First-principles data

We ran EAM (force field) on TiW2Mo4Al (space group R3m) (+2% uniaxial strain along [0001], other dimensions held) and found that its E_strain is 6.477 meV/atom and its uniaxial stress (+ tensile, − compressive) is 6.268 GPa. When the Sc-Rh-In compound ScRh₄In₃ (space group R3̄m, No. 166) (shear strain of +4.5% between the [11̄00] and [0001] directions) is calculated with DFT (PBEsol), the E_strain is 6.216 meV/atom and the shear stress component is 2.710 GPa. We ran PET-MAD-S 1.6 (machine-learned potential) on the hafnium scandium nitride Hf₂ScN (space group P6₃/mmc, No. 194) ((101̄0) in-plane biaxial strain of -3%) and found that its E_strain is 27.17 meV/atom and its ⟨σ_∥⟩ (tension positive) is -8.462 GPa. We ran SevenNet-0 (machine-learned potential) on ordered Mg₀.₂₅Hg₀.₇₅S (space group R3m, No. 160) (+4.5% equibiaxial strain in (112̄0), other strain components zero) and found that its E_strain is 32.58 meV/atom and its ⟨σ_∥⟩ (tension positive) is 4.083 GPa.